DFT results

compound & symmetry & method & result \\
\hline
Rb$_{2}$GeO$_{2}$S & P$\bar{1}$, No. 2 & r²SCAN & occupation n_4p per Rb atom 6.0; centre of gravity of the occupied Rb 4p states with respect to the top of the valence band -9.76 eV; occupation n_4s per Ge atom 0.7; centre of gravity of the occupied Ge 4s states with respect to the top of the valence band -7.39 eV; occupation n_4p per Ge atom 1.4; centre of gravity of the occupied Ge 4p states with respect to the top of the valence band -4.64 eV \\
SnPd$_{9}$Hf$_{2}$ & P4/mmm, No. 123 & r²SCAN & electronic density of states at the Fermi level N(E$_{F}$) 0.16 per eV per atom \\